Within DFT-r2SCAN, the (12̄1) triclinic V₂Mo₁₃ surface in P1̄ is found to have a work function of 4.54 eV.
Within DFT-r2SCAN, the (210) FeSi-type ZrSb surface is found to have a work function of 4.36 eV.
The (010) surface of Ti4TaV in C2/m was studied in DFT-r2SCAN, where its work function equals 4.37 eV.
the (105) tetragonal Ta₃Ni₂ surface in I4/mmm (spin polarisation off) was studied in DFT-r2SCAN, where its work function equals 4.57 eV.
Within DFT-PBEsol, the (100) tetragonal LaRhGe₃ surface in I4mm is found to have a work function of 4.01 eV.
the (110) orthorhombic ZrTi₂Bi surface in Cmcm was studied in DFT-r2SCAN, where its work function equals 3.72 eV.
Within DFT-r2SCAN, the (211) surface of LaPd3Se4 in Pm-3n is found to have a work function of 4.88 eV.
Within DFT-r2SCAN, the (112) orthorhombic MnRh₅Zn₆ surface in Immm is found to have a work function of 4.27 eV.